Si5C3 (Cm, no. 8)
functional: DFT-PBEsol
smallest interatomic separation: 1.577 Å

ordered In0.5Al0.5Sb (P3m1, no. 156)
functional: HSE06@PBE
calculated E_gap: 1.1 eV